Computed values

Calculations on CuAgIn<sub>2</sub>Se<sub>2</sub>Te<sub>2</sub> (P1, triclinic) (+0.75% shear, axes [010] and [100]) with MACE-MPA-0 (machine-learned potential) (remark: without LO-TO splitting) yield a highest optical phonon frequency at Γ of 184 cm⁻¹.
Calculations on MnAu2Ga (Fm-3m) with HSE yield an E<sub>f</sub> of -0.3 eV/atom.
With PET-OMat-S+D3(BJ) (machine-learned potential), we obtain for InAl2As3 (Imm2) an average volume per atom of 24 Å³ per atom.
Calculations on InSeI (C2/m, monoclinic) with vdW-DF3-opt1 (remark: doubtful: it relaxed to a cell whose proportions differ from the given one's by over 8%) yield a reciprocal of the direction-averaged inverse hole effective mass of 0.384 m_e.